DFT results

HSE06 gives tetragonal RbKAu₄P₂ (space group I4̄m2, #119) a calculated min. direct gap of 0.96 eV, a bandgap calculated with spin–orbit coupling (SOC) of 0.80 eV and a calculated SOC-corrected minimum direct gap of 0.80 eV.
HSE06 gives KSr2ScCl8 (space group P2/m) a calculated min. direct gap of 5.33 eV and a bandgap calculated with spin–orbit coupling (SOC) of 5.29 eV.
HSE06 gives rhombohedral Mg₂PH (space group R3̄m, #166) a calculated min. direct gap of 3.58 eV and a bandgap calculated with spin–orbit coupling (SOC) of 2.66 eV.
HSE06 predicts that monoclinic C₄H₁₄F₆N₂O₆P₂U₂ (space group P2₁/c, #14) has a calculated min. direct gap of 3.37 eV.
HSE06 gives orthorhombic Sr₂YInTe₅ (space group Cmc2₁, #36) a calculated min. direct gap of 1.59 eV, a bandgap calculated with spin–orbit coupling (SOC) of 1.34 eV and a calculated SOC-corrected minimum direct gap of 1.34 eV.
HSE06 predicts that monoclinic NaFe(SO₄)F·2H₂O (space group P2₁/m, #11) has a calculated min. direct gap of 4.30 eV.
HSE06 predicts that monoclinic Tl₂Cu₂HfS₄ (space group C2/m, #12) has a calculated min. direct gap of 1.25 eV, a bandgap calculated with spin–orbit coupling (SOC) of 1.07 eV and a calculated SOC-corrected minimum direct gap of 1.24 eV.
HSE06 gives Cs3SrHg2F9 (space group P-3m1) a calculated min. direct gap of 4.00 eV, a bandgap calculated with spin–orbit coupling (SOC) of 3.88 eV and a calculated SOC-corrected minimum direct gap of 3.88 eV.
HSE06 predicts that orthorhombic RbYbZrF₇ (space group Cmcm, #63) has a calculated min. direct gap of 1.73 eV.
r2SCAN gives cubic CoSb₃ (space group Im3̄, #204) a calculated min. direct gap of 0.43 eV and a bandgap calculated with spin–orbit coupling (SOC) of 0.40 eV. When CoSb3 (Im-3) is measured, the band gap is 0.04 eV (skutterudite, p-type, low-temperature quantum oscillations, Shubnikov-de Haas) and the band gap is 0.23 eV (skutterudite).
r2SCAN predicts that orthorhombic CaMg₂Ti₂O₇ (space group Imm2, #44) has a calculated min. direct gap of 3.66 eV.
HSE06 gives monoclinic Rb₂PmDySe₄ (space group P2/m, #10) (remark: 4f levels left out) a calculated min. direct gap of 2.65 eV.